DFT results

With PBEsol on r2SCAN geometries, we obtain for the Ca interstitial defect in hydrogenated a-C with 36 at.% H (charge +1, Fermi level at mid-gap, mean over cells' lowest sites) (remark: not checked against measurements; the glass is a bond-switching model; the glass settled further in some cells; charge or spin leaves the guest in some cells) a solution energy relative to bulk Ca of 0.31 eV and a solution energy relative to an isolated Ca atom of -1.80 eV.
With DD-PBE0 on r2SCAN geometries, we obtain for an added Rh atom in a-SiN:H (H content 20 at.%) (charge +1, Fermi level at mid-gap, mean over cells' lowest sites) (remark: not checked against measurements; the glass is a bond-switching model; the glass settled further in some cells) a solution energy relative to an isolated Rh atom of -3.05 eV.
With PBE0-D3(BJ) on r2SCAN+rVV10 geometries, we obtain for one HF molecule in hydrogenated amorphous silicon, with 10% H (modelled as H12Si108) (at one cell's lowest site, centred 2.43 Å from the nearest atom of the undisturbed glass, closest contact H to H 1.60 Å) (remark: not checked against measurements; a learned potential made the glass; for the intact gas, which may also react with the glass) an insertion energy (from the gas phase, negative when bound) of -0.33 eV.
With PBE0-D3(BJ) on r2SCAN+rVV10 geometries, we obtain for one NO molecule in a-C:H with 36 at.% H (modeled as C96H54) (at one cell's lowest site, centred 1.66 Å from the nearest atom of the undisturbed glass, closest contact O to H 1.96 Å) (remark: not checked against measurements; the glass is a bond-switching model; the search can miss sites where the gas takes an electron or reacts) an insertion energy (from the gas phase, negative when bound) of 0.18 eV.
Calculations on the O–vacancy complex in silver [Fm-3m] (O next to 4 Ag, including the vacancy's formation, O taken from H2O with release of H2) with DFT-r2SCAN (remark: not checked against measurements) yield an E_sol (no ZPE) of 2.96 eV and a heat of solution with zero-point correction of 2.69 eV.
Calculations on interstitial C in TaN [P-6m2] (most stable site, C taken from CH4 with release of H2) with RPBE on rescaled r2SCAN geometries (remark: not checked against measurements) yield an E_sol (no ZPE) of 6.86 eV and a solution energy including r2SCAN zero-point energy of 6.33 eV.
With r2SCAN on r2SCAN+rVV10 geometries, we obtain for one H2O molecule in amorphous Sc2O3 (at one cell's lowest site, centred 1.58 Å from the nearest atom of the undisturbed glass, closest contact H to O 1.40 Å) (remark: not checked against measurements; a learned potential made the glass; bonds of the glass change; for the intact gas, which may also react with the glass) an insertion energy (from the gas phase, negative when bound) of -0.26 eV.
With RPBE on r2SCAN geometries, we obtain for Ru on C's site in Ta2C [P-3m1] (remark: not checked against measurements) a defect formation energy of dissolved Ru, carbon chemical potential from diamond, Ru from its bulk of 6.78 eV.
With DFT-r2SCAN, we obtain for Co(Al) in copper dialuminide [I4/mcm] (rich limits set by the pure elements or spontaneous vacancies, ignoring other compounds) (remark: not checked against measurements) an E_sol(Co), Cu-rich, μ_Co = E_bulk(Co) of 0.52 eV and an E_sol(Co), Al-rich, μ_Co = E_bulk(Co) of 0.76 eV.
With rev-vdW-DF2 on r2SCAN+rVV10 geometries, we obtain for one H2 molecule in HfO2 glass (at one cell's lowest site, centred 1.44 Å from the nearest atom of the undisturbed glass, closest contact H to O 1.88 Å) (remark: not checked against measurements; a learned potential made the glass; bonds of the glass change; for the intact gas, which may also react with the glass) an insertion energy (from the gas phase, negative when bound) of 0.83 eV.
Calculations on one H2O molecule in densified non-crystalline SiO2 (at one cell's lowest site, centred 2.06 Å from the nearest atom of the undisturbed glass, closest contact H to O 1.47 Å) with PBE0-D3(BJ) on r2SCAN+rVV10 geometries (remark: not checked against measurements; the glass is a bond-switching model) yield an insertion energy (from the gas phase, negative when bound) of -0.35 eV.
Calculations on one CH4 molecule in amorphous SiOCN with 11% H (modelled as Si40O40N18C10H14) (at one cell's lowest site, centred 2.79 Å from the nearest atom of the undisturbed glass, closest contact H to H 2.25 Å) with PBE0-D3(BJ) on r2SCAN+rVV10 geometries (remark: not checked against measurements; the glass is a bond-switching model) yield an insertion energy (from the gas phase, negative when bound) of -0.41 eV.
With DFT-r2SCAN, we obtain for an extra B atom in amorphous W2N (relaxed from the largest voids, mean over sites) (remark: not checked against measurements; a learned potential made the glass; the glass settled further at some sites) a solution energy relative to bulk B of 0.20 eV.
Calculations on Si-rich a-SiN:H (13% H) containing one added Ru atom (charge +1, Fermi level at mid-gap, mean over cells' lowest sites) with r2SCAN+rVV10 on r2SCAN geometries (remark: not checked against measurements; the glass is a bond-switching model) yield a solution energy relative to bulk Ru of 1.51 eV and a solution energy relative to an isolated Ru atom of -5.17 eV.
With DFT-r2SCAN, we obtain for an excess Ru atom in non-crystalline Ga2O3 (charge -1, Fermi level at mid-gap, mean over cells' lowest sites) (remark: not checked against measurements; a learned potential made the glass; charge or spin leaves the guest in some cells) a solution energy relative to bulk Ru of 4.09 eV and a solution energy relative to an isolated Ru atom of -2.18 eV.
Calculations on F trapped at a vacancy of Al in Ru2Al3 [I4/mmm] (the lowest of the inequivalent Al sites, F next to 4 Al and 1 Ru, including the vacancy's formation, F taken from F2 gas, removed Al referred to the pure element) with RPBE on rescaled r2SCAN geometries (remark: not checked against measurements) yield an E_sol (no ZPE) of 1.35 eV and a solution energy including r2SCAN zero-point energy of 1.36 eV.
Calculations on a single Zn interstitial in amorphous SiOₓ, x = 1.75 (charge 0, mean over cells' lowest sites) with r2SCAN+rVV10 on r2SCAN geometries (remark: not checked against measurements; the glass is a bond-switching model) yield a solution energy relative to bulk Zn of 1.31 eV and a solution energy relative to an isolated Zn atom of -0.37 eV.
Calculations on Au(Si) in tantalum disilicide [P6222] with RPBE on r2SCAN geometries (remark: not checked against measurements) yield a defect formation energy of dissolved Au, chemical potentials fixed by bulk Au and bulk Si of 1.37 eV.
With RPBE on rescaled r2SCAN geometries, we obtain for H trapped at a vacancy of Nb in NbN [P-6m2] (H next to 2 Nb and 4 N, including the vacancy's formation, H taken from H2 gas, removed Nb referred to the pure element) (remark: not checked against measurements) an E_sol (no ZPE) of 3.24 eV and a solution energy including r2SCAN zero-point energy of 3.36 eV.
Calculations on one Ne atom in Si3N4 glass (at one cell's lowest site, centred 2.35 Å from the nearest atom of the undisturbed glass, closest contact Ne to N 2.45 Å) with r2SCAN+rVV10 (remark: not checked against measurements; a learned potential made the glass) yield an insertion energy (from the gas phase, negative when bound) of 0.53 eV and a ZPE correction to E_sol of 0.04 eV.
Calculations on hydrogen trapped by the titanium vacancy in Ti2AlC [P63/mmc] (H next to 3 Ti, one Al atom moved from its own site to a site of Ti, including the vacancy's formation, H taken from H2 gas, removed Ti referred to the pure element) with RPBE on rescaled r2SCAN geometries (remark: not checked against measurements) yield an E_sol (no ZPE) of 3.38 eV and a solution energy including r2SCAN zero-point energy of 3.44 eV.
With PBEsol on r2SCAN geometries, we obtain for an excess Au atom in non-crystalline W4N (relaxed from the largest voids, mean over sites) (remark: not checked against measurements; a learned potential made the glass) a solution energy relative to bulk Au of 1.06 eV.
Calculations on an isolated In atom dissolved in borosilicate glass (B/Si = 4/15) (charge +2, Fermi level at mid-gap, mean over cells' lowest sites) with PBEsol on r2SCAN geometries (remark: not checked against measurements; the glass is a bond-switching model) yield a solution energy relative to bulk In of 4.10 eV and a solution energy relative to an isolated In atom of 1.38 eV.
Calculations on one Ne atom in amorphous SiCN:H with a hydrogen content of 21 at.% (simulation cell Si46N32C26H28) (at one cell's lowest site, centred 2.6 Å from the nearest atom of the undisturbed glass, closest contact Ne to H 2.61 Å) with r2SCAN+rVV10 (remark: not checked against measurements; the glass is a bond-switching model) yield an insertion energy (from the gas phase, negative when bound) of -0.15 eV and a ZPE correction to E_sol of 0.01 eV.
With PBE0-D3(BJ) on r2SCAN+rVV10 geometries, we obtain for one HCl molecule in non-crystalline silicon oxycarbide containing 9 atom % C but no H (simulation cell Si42C10O64) (at one cell's lowest site, centred 3.29 Å from the nearest atom of the undisturbed glass, closest contact H to O 2.17 Å) (remark: not checked against measurements; the glass is a bond-switching model; for the intact gas, which may also react with the glass) an insertion energy (from the gas phase, negative when bound) of -0.48 eV.
With r2SCAN+rVV10, we obtain for one Kr atom in amorphous organosilicate dielectric (SiCOH) averaging 0.67 methyl groups per silicon atom (simulated as Si27C18O45H54) (at one cell's lowest site, centred 3.12 Å from the nearest atom of the undisturbed glass, closest contact Kr to H 3.15 Å) (remark: not checked against measurements; the glass is a bond-switching model) an insertion energy (from the gas phase, negative when bound) of -0.23 eV and a ZPE correction to E_sol of 0.00 eV.
With RPBE on r2SCAN geometries, we obtain for Ru(Hf) in hafnium diboride [P6/mmm] (remark: not checked against measurements; may not be converged with the cell's size) a defect formation energy of dissolved Ru, chemical potentials fixed by bulk Ru and bulk Hf of 4.26 eV.
Calculations on an excess Mg atom in non-crystalline Si2N2O (charge 0, mean over cells' lowest sites) with DFT-r2SCAN (remark: not checked against measurements; a learned potential made the glass; the guest binds to a flaw of the glass in some cells; the glass settled further in some cells) yield a solution energy relative to bulk Mg of -0.98 eV and a solution energy relative to an isolated Mg atom of -2.69 eV.
With rev-vdW-DF2 on r2SCAN+rVV10 geometries, we obtain for one Ar atom in amorphous fluorinated silicon oxide (SiOF) with 7 at.% fluorine (simulation cell Si36F8O68) (at one cell's lowest site, centred 3 Å from the nearest atom of the undisturbed glass, closest contact Ar to F 3.08 Å) (remark: not checked against measurements; the glass is a bond-switching model) an insertion energy (from the gas phase, negative when bound) of -0.23 eV.
With PBEsol on rescaled r2SCAN geometries, we obtain for Cl(i) in rhodium aluminide [Pm-3m] (most stable site, Cl next to 2 Al and 4 Rh, Cl taken from Cl2 gas) (remark: not checked against measurements; the small cell strains the interstitial, raising its energy) an E_sol (no ZPE) of 6.68 eV and a solution energy including r2SCAN zero-point energy of 6.74 eV.
Calculations on W(i) in pentatitanium trisilicide [P63/mcm] with RPBE on r2SCAN geometries (remark: not checked against measurements; it pushes an atom of Si off its site) yield a solution energy of W relative to bulk W of 2.85 eV.
With PBEsol on r2SCAN geometries, we obtain for Mn on Zr's site in ZrN [Fm-3m] (remark: not checked against measurements) a defect formation energy of dissolved Mn, chemical potentials fixed by bulk Mn and bulk Zr of 3.68 eV.